Simulation summary

Within r²SCAN, the (010) Hf$_3$Se surface [Cmcm, #63] is found to have a vacuum work function of 3.88 eV.

Within r2SCAN+rVV10, CuMnGaSe$_3$ [Cm, #8] is found to have a maximum on-site magnetic moment of 4.20 Bohr magnetons, a saturation magnetization of 0.00 T and a FM stabilisation energy against the most favourable competing order of -53 meV per magnetic atom.

InSiS$_3$ [P$\bar{3}$1m, #162] was studied in AFQMC on cohesion (with the RPA's size correction), where its auxiliary-field QMC cohesive energy E$_{coh}$ equals 4.02 eV per atom and its proportion of the cohesion energy arising from correlation effects equals 42.3 %.

Within r²SCAN, L12 MnPt$_3$ [Pm$\bar{3}$m, #221] is found to have a formation enthalpy of -0.52 eV per atom.